DFT results

Calculations on a surface Ru atom (bonded to 9 Ru, and to Cl of the adsorbate; 1.2 Å below the adsorbate-free surface's top heavy atom; one of 2 alike) beside reacted SOCl2 (split into OS (on Ru) and 2 × Cl (on Ru)) on Ru(0001) with one hcp-bound O atom per four top-layer Ru atoms (2×2 periodicity) (adsorbed at an areal density of 0.99/nm²) with RPBE ΔSCF on r²SCAN+rVV10 geometries (remark: other products may be lower) yield a Ru 3d5/2 binding energy (referenced to the Fermi level, calibrated to one measured line) of 279.65 eV and a Ru 3d5/2 core-level shift with respect to the substrate line of -0.35 eV.